| compound | system | functional | remark | favored charge state with the Fermi energy at the 4H-SiC VBM [e] | stable charge state at the CBM of 4H-SiC [e] |
|---|---|---|---|---|---|
| a C vacancy near the interface of SiO2 on the polar faces of 4H-SiC | 3.8 Å into the 4H-SiC from interface 1, the Si face, (0001), of 4H-SiC against SiO2 | HISS | one site in one model; shallow levels aren't counted | 2 | -2 |